Calculated properties

Crystal & Symmetry & Functional & Plasma frequency [eV] & Rms Fermi velocity [×10⁵ m/s] & Resistivity times mean free path [×10⁻¹⁶ Ω m²] & Lowest plasma frequency [eV] & Highest plasma frequency [eV] & Resistivity times mean free path along best axis [×10⁻¹⁶ Ω m²] \\
\hline
V$_3$Mn$_8$Al & P3m1 & r²SCAN & 1.96 & 1.55 & 26.5 & 1.34 & 2.20 & 22.2 \\
Ti$_3$Pd$_2$Sn$_3$ & P$\bar{6}$2m & r²SCAN & 2.21 & 2.65 & 28.5 & 2.00 & 2.58 & 20.9 \\
Cr$_2$Ni$_3$Rh$_4$ & C2/m & r²SCAN & 4.03 & 3.01 & 10.0 & 3.61 & 4.32 & 9.05 \\
La$_2$Pt$_3$AuAs$_4$ & P$\bar{4}$m2 & r²SCAN & 3.52 & 5.59 & 23.8 & 2.25 & 4.00 & 18.8 \\
Sc$_3$PdSe & Cmcm & r²SCAN & 2.51 & 3.00 & 24.3 & 1.79 & 3.52 & 13.1 \\
Sc6GeTe3Se2 & C2/m & r²SCAN & 3.24 & 4.29 & 20.9 & 2.37 & 3.62 & 16.6 \\
Cu$_2$HfGe & Cmcm & r²SCAN & 3.43 & 4.58 & 21.1 & 2.93 & 3.84 & 17.8 \\
Pu$_2$TcAu & P4/mmm & r²SCAN & 3.78 & 3.00 & 13.6 & 3.28 & 4.00 & 12.1 \\
Sr3Mg2As4 & C2/m & r2SCAN+rVV10 & 0.84 & 2.89 & 216 & 0.30 & 1.09 & 133 \\
La$_3$IrSn & Pnma & r²SCAN & 1.56 & 2.11 & 45.5 & 0.95 & 1.80 & 34.3 \\
Sc$_2$Cu$_3$Ag & P4mm & r²SCAN & 4.17 & 5.41 & 16.0 & 3.49 & 4.47 & 14.1 \\
In$_2$Ta$_3$S$_6$ & R32 & r²SCAN & 2.15 & 4.05 & 43.9 & 0.54 & 2.60 & 29.9 \\